DFT results

benzotriazole adsorbed on amorphous SiO2 with 4.1 Si-CH3 per nm² (coverage 0.69 per nm², intact) was studied in r²SCAN+rVV10 (remark: one small patch, and a learned potential made the glass), where its shortest hydrogen bond (N-H···O, from the adsorbate's H to the acceptor) equals 2.19 Å.